According to TASK, V_O + 2 H near the a-Hf0.5Zr0.5O2/a-SiO2 interface (depth in a-Hf0.5Zr0.5O2 = 1.2 Å, relative to interface 1) (remark: one site in one model; the passivant doesn't stay bonded at the defect; a nearby site is lower; a lower state of another sort isn't counted; its depth differs with its charge; the same calculation in HSE06 missed its lab check) has a transition level above valence band of amorphous Hf0.5Zr0.5O2 (+4/+2) of 2.06 eV.